Within PBEsol+D3, Cd5S3Se2 [R3m] is found to have a V/N of 25.7 A^3/atom.